Within GGA-PBEsol, the (100) surface of TiNbO4 in I-4m2 (5.9 Å film) is found to have an average distance from each atom to its closest neighbor of 1.899 angstrom, a height difference between the highest and lowest nuclei in the film of 4.770 angstrom and a shortest interatomic distance d<sub>min</sub> of 1.799 angstrom.